Computed values

An ordered monolayer of the phosphonic acid C6H2F5O3P (R-PO(OH)2 → RPO3H* + H*, R = pentafluorophenyl, H* on a surface anion) on clean monoclinic HfO2(-111) (2.29 molecules per square nanometre, with 1 in the computational cell) was studied in BEEF-vdW on rev-vdW-DF2 geometries (remark: not checked against measurements; protons moved, so the layer isn't quite the equation's product), where its average reaction energy per adsorbate (uncoated surface and gas as reference, negative = favourable) equals -3.34 eV.